Formula  Symmetry  System  Method  Remark  Result
(In, Ta) co-doped monoclinic ZrO2 (P21/c) with 3.12% In and 3.12% Ta on the cation sites  -  fully relaxed, single Zr30InTaO64 SQS  r2SCAN+rVV10  -  one third of the trace of the static dielectric tensor at fixed strain 19.9; minimum principal static dielectric constant (clamped, constant strain) 16.2; intermediate principal static dielectric constant (strain-clamped) 21.0; largest principal low-frequency dielectric constant, clamped (fixed strain) 22.6
carbon-doped oxide (SiCOH) with one CH3 per Si (amorphous Si22C22O33H66 model)  -  reaction Si-CH3 + H2O → Si-OH + CH4 of one molecule with one Si-CH3 bond, attack at the Si of one SiO3C1 unit, 1.84 Å bond picked for low saddle-point energy, leaving C attached to 3 H and 1 Si at 111°, 111° and 112° to this bond  PBE0-D3(BJ) on r2SCAN+rVV10 geometries  the glass is a bond-switching model  calculated gamma-point energy gap of the simulation cell before exposure to the molecule 7.60 eV; calculated zone-centre energy gap of the cell before the neighbouring molecule reacts 7.68 eV; calculated transition-state band gap at Γ 6.78 eV; calculated zone-center band gap of the reacted supercell 7.65 eV
CuAu-I ordered As2GaIn  -  substitutional zinc on the gallium site, In and Ga in alternate (001) planes (the real alloy is mostly random), charge -1, atom: In with 4 As at 2.60 to 2.64 Å, 4.1 Å from the defect  HSE06 ΔSCF on r2SCAN geometries  such values missed their lab check, which had only other elements; one k-point can split like atoms by about 0.3 eV  ΔBE(In 3d) vs. defect-free bulk -0.26 eV
gas-phase reaction Al(CH3CH(CH2)CH3)2(dmap) → Al(CH3CH(CH2)CH3)2 + dmap  -  dmap: 1-dimethylamino-2-propoxide  optB88-vdW//PBE0-D3(BJ)  not checked against measurements  ΔHr(T = 298 K) 513.0 kJ/mol
gas-phase dipolar dissociation e⁻ + NbF5(PH3) → NbF5⁻ + PH3⁺ + e⁻  -  -  r2SCAN-D4//ωB97X-D3(BJ)  not checked against measurements  minimum energy thermochemically required for the reaction at 0 K 8.61 eV
one Co atom on free-standing monolayer 1H-MoSe2 with one Se vacancy in the upper face  -  where it lands from below  r2SCAN+rVV10  -  q_Bader(Co) 0.54 e; Hirshfeld-partitioned spin magnetization on Co 1.80 Bohr magnetons; M_tot 1 Bohr magnetons; minimum Co–Se separation 2.29 angstrom; minimum Co–Mo separation 2.67 angstrom
an O vacancy with added N near the interface of amorphous Al2O3 on amorphous InGaZnO4  -  0.7 Å into the amorphous InGaZnO4 from interface 2  HSE06  one site in one model; the glass itself may hold the carrier; this method missed its lab check  Et − Ev (+1/0), a-InGaZnO4 2.15 eV; Et − Ev (0/-1), a-InGaZnO4 2.26 eV
Ge  Fd-3m, No. 227  S replacing Ge at the coherent twin interface with (111) twin plane, defect charge 0, its bulk site taken as zero  r2SCAN (VASP)  not checked against measurements; a lower structure may be missing  segregation energy in a hexagonally stacked layer 1.2 Å from the fault centre -0.190 eV; segregation energy in a cubic-stacked layer 2.1 Å from the fault centre -0.139 eV; segregation energy in a cubic-stacked layer 4.5 Å from the fault centre 0.007 eV; segregation energy in a cubic-stacked layer 5.3 Å from the fault centre -0.002 eV
amorphous phase of In-Ga-Zn-O with 2:1:2 cation stoichiometry  -  In atom (bonded to 6 O; 3.84 Å from the defect) at an O vacancy (charge 0; the missing O was bonded to 3 In and 1 Ga; nearest metals Ga at 1.8 Å, In at 2.0 Å, In at 2.4 Å, In at 2.5 Å and Ga at 3.5 Å)  r2SCAN  not checked against measurements; a learned potential made the glass; with the core hole its sign may differ  In 1s XPS binding energy shift (initial-state approximation) referenced to the mean of all In sites in the defect-free film 0.00 eV; defect-induced initial-state shift in the In 1s binding energy of the same atom -0.08 eV
clean amorphous InGaZnO4  -  C atom (bonded to H, O and 2 C) of intact adsorbed iPrOH, at a coverage of 0.86/nm²  PBEsol ΔSCF on r2SCAN+rVV10 geometries  not checked against measurements; one small patch, and a learned potential made the glass  core-level C 1s binding-energy shift (relative to C bonded to H, O and 2 C in gaseous iPrOH) 0.23 eV
TiN(111), with a full layer of O in the places of the next N, and H on one O in three  -  N atom (in H5N2, which has no bond to the surface; bonded to 3 H and N; donating 2 H bonds to O) of reacted N2H4 (turned into H5N2 (with H from the slab, with no bond to the surface)), coverage 1.08 per nm²  RPBE ΔSCF on r2SCAN+rVV10 geometries  its lab check passed, but had no case like this; an idealized termination; other products may be lower; a charge-transfer final state, so the main line may lie higher  EB(N 1s) (EF = 0, calibrated to one experimental line) 402.84 eV; N 1s binding energy shift relative to the substrate peak 5.62 eV
TiSi2  Fddd  He migration by the interstitial mechanism, with a the shortest axis and c the longest, in the slowest direction, along [010]  r2SCAN + harmonic transition-state theory  not checked against measurements; most of the impurity would be trapped at vacancies, so a measured diffusivity would be lower  log₁₀[D(100 °C)/(m² s⁻¹)] -9.9; log₁₀[D(400 °C)/(m² s⁻¹)] -8.6; log₁₀[D(800 °C)/(m² s⁻¹)] -8.0; effective activation energy of diffusivity, −kB d(ln D)/d(1/T), at 400 °C 0.21 eV; log10 of the diffusion pre-exponential factor D0 (m²/s) at 400 °C -7.0
fcc Au  -  tin substitutional  RPBE  the same calculation in PBEsol missed its lab check  diagonal component of the isotropic elastic dipole tensor, P11 = P22 = P33 (positive for lattice expansion) 4.3 eV
the gas-phase ion-pair formation e⁻ + B(CH2SiMe3)Cl2 → BCl2⁻ + CH2SiMe3⁺ (rearranged) + e⁻  -  -  B2GP-PLYP-D3(BJ)//ωB97X-D3(BJ)  not checked against measurements  minimum energy thermochemically required for the reaction at 0 K 9.83 eV
SiF4 on freestanding 1L-WSe2  -  molecular adsorption, coverage 0.66 nm⁻²  r2SCAN+rVV10  -  shortest nonbonded Si···Se distance between adsorbate Si and surface Se 3.56 angstrom; largest adsorption-induced change in Si-F bond length 0.002 angstrom
gas-phase dissociation Sn(OMe)3 → Sn(OMe)2 + OCH3  -  -  CCSD(T)//ωB97X-D3(BJ)  not checked against measurements  ΔE_diss(0 K) 1.23 eV
single Zr atom on freestanding 1T-PtSe2 monolayer with one Se vacancy in the top Se layer  -  at the saddle point for penetration through the sheet  r2SCAN+rVV10  -  height above the mid-plane of the sheet -2.21 angstrom; q_Bader(Zr) 1.71 e; minimum Zr–Se separation 2.45 angstrom; minimum Zr–Pt separation 2.94 angstrom; energy cost of deforming the sheet 1.78 eV
amorphous Si3N4 with 4.3×10¹⁴ cm⁻² NH2 and 4.3×10¹⁴ cm⁻² NH  -  reaction N-H* + SiH2I2 → N-SiH2I* + HI, 1.16 nm² supercell, gas pressure 10 Pa  transition-state theory on optB88-vdW//r2SCAN+rVV10  r2SCAN+rVV10 missed its lab check on sticking probabilities; its edge-sharing tetrahedra may be unusually reactive; one patch of a glass that a learned potential made; the adsorbed by-product has given its proton to another atom; the slab has a lower form  base-10 logarithm of the reverse rate coefficient in s⁻¹ at 250 °C 3.5
NbN  P-6m2  H trapped at a vacancy of Nb, H next to 2 Nb and 4 N  r2SCAN+rVV10 on rescaled r2SCAN geometries  not checked against measurements  binding energy Eb between the vacancy and the H interstitial (zero-point vibrations omitted, positive if binding is favourable) 0.68 eV; zero-point-corrected vacancy binding energy E_bind of interstitial H (ZPE from r2SCAN, positive when binding is favorable) 0.72 eV
IrO + O⁻ channel of DEA to gaseous IrO2  -  -  ωB97M-V//ωB97X-D3(BJ)  not checked against measurements; unsure, as CCSD(T) disagrees; includes a large, rough spin-orbit shift; a ground state's spin is unsure  minimum energy thermochemically required for the reaction at 0 K 3.76 eV
gas-phase dissociation W(O)Me⁻ → WMe⁻ + O  -  -  ωB97M-V//ωB97X-D3(BJ)  not checked against measurements  dissociation energy D_0 7.75 eV
reaction Al(CH3)2Cl* + IrF6* → Al(CH3)2ClF* + IrF5* on the Al/Ir-terminated IrAl(110) surface  -  -  r2SCAN+rVV10//rev-vdW-DF2  the same calculation in rev-vdW-DF2 missed its lab check; the surface itself rearranges; further bonds break past the saddle  reaction barrier referenced to the separately adsorbed reactants 0.25 eV
N2O* → NO* + N* on Cu(111)  -  -  rev-vdW-DF2  not checked against measurements  reaction energy with each species adsorbed separately 0.86 eV
non-crystalline In-Zn oxide of metal composition In:Zn = 1:1  -  In atom (neighbours O at 2.09, 2.12, 2.19, 2.28 and 2.32 Å; nearest metal Zn at 2.91 Å; 2.0 Å from the defect) at an O vacancy (charge +1; the missing O was bonded to 2 In and 1 Zn; nearest metals In at 1.9 Å, In at 2.0 Å, Zn at 2.1 Å, Zn at 3.4 Å and Zn at 3.4 Å)  r2SCAN  not checked against measurements; a learned potential made the glass; it may ionize in a larger cell; this method's Ga and In couplings were 30 to 70% too small in two measured radicals; the isotropic part lacks core polarization; this form is never the stable one in HSE06  a_iso(¹¹⁵In) 599 MHz; principal value of A(¹¹⁵In) with the smallest magnitude 573 MHz; intermediate-magnitude principal value of the ¹¹⁵In hyperfine tensor 577 MHz; ¹¹⁵In HFCC (largest-magnitude principal component) 648 MHz
gas-phase reaction AlMeCl2(SMe2) → AlMeCl2 + Me2S  -  -  ωB97M-V//PBE0-D3(BJ)  this method missed its lab check  bond-breaking enthalpy at 298 K 102.0 kJ/mol; reaction Gibbs energy, ΔrG, at T = 298 K and p = 1 bar 55 kJ/mol; reaction Gibbs energy, ΔrG, at T = 500 K and p = 1 bar 22 kJ/mol; reaction Gibbs energy, ΔrG, at T = 700 K and p = 1 bar -10 kJ/mol
gas-phase reaction Cu2Cl2 → 2 CuCl  -  -  CCSD(T)//PBE0-D3(BJ)  not checked against measurements  reaction enthalpy for dissociation at 298 K 222.9 kJ/mol
rutile TiO2 with 4 In_Ti and 2 V_O per 8-f.u. cell  -  lowest arrangement found, stress-free, space group Imma, the ideal rutile cell's axes a ≤ b  PBEsol  not checked against measurements; the rutile cell is probably only metastable  a-axis length 4.757 angstrom; lattice parameter b 4.757 angstrom; c 3.183 angstrom; volume per formula unit 35.86 Å^3; largest cell-angle deviation Δθ_max from 90° 5.4 degrees
gaseous InMe2(nBu)  -  name: butyldimethylindium  B2GP-PLYP-D3(BJ)//ωB97X-D3(BJ)  not checked against measurements  IE_v 8.46 eV; IP_ad 7.43 eV; EA (adiabatic) 0.23 eV; vertical photodetachment energy of the anion 0.96 eV
C11b WSi2(110) homojunction with an interfacial carbon coverage of 7.1 atoms/nm²  -  bottom-up layer sequence, 0° between close-packed rows  r2SCAN  an idealized interface; a lower structure may exist  ⟨q_Bader⟩ of interlayer C -1.13 e; nearest-neighbour C–Si spacing (minimum) 1.84 angstrom; nearest-neighbour C–W spacing (minimum) 2.29 angstrom
amorphous TiO2 with 4.1 OH per nm², carrying the product of O-H* + MoF6 → O-MoF5* + HF (with that O pulled off the surface in the product's settled form)  -  reaction MoOF5* + H2 → MoHF5(OH)*, 1.46 nm² cell, gas at 10 Pa  transition-state theory on r2SCAN+rVV10  not checked against measurements; one patch of a glass that a learned potential made; the precursor's own reaction is doubtful; the reference surface relaxed to a lower form; with estimated vibrations  log10 of the frequency factor for reaction of the adsorbed molecule in s⁻¹ at 250 °C 9.3; log10 of the surface reaction rate constant relative to the adsorbed state, k in s⁻¹, T = 250 °C -11.0
pseudomorphic Au on Ti(0001)  -  -  rev-vdW-DF2  the same calculation in r2SCAN+rVV10 missed its lab check on wetting; the slab's magnetism may be an artefact  formation energy per atom of monolayer 1 relative to the unstrained bulk metal (negative = wetting) -0.88 eV; energy per atom to add ML 2, referenced to strain-free bulk metal -0.10 eV; energy per atom to add ML 3, referenced to strain-free bulk metal 0.07 eV; energy per unit area to cover the bare substrate with one monolayer taken from the bulk metal -1.92 J/m^2; average energy per atom to desorb the whole first monolayer as free atoms 4.25 eV; burial energy per atom of the first monolayer, below the substrate's top layer 0.64 eV
Ag  Fm-3m, No. 225  substitutional P on the Ag site at the (111) intrinsic stacking fault, vs. its position in the bulk host  RPBE on rescaled r2SCAN geometries (VASP)  not checked against measurements  segregation energy in a hexagonally stacked layer 1.2 Å from the fault centre -0.022 eV; segregation energy in a cubic-stacked layer 3.6 Å from the fault centre -0.007 eV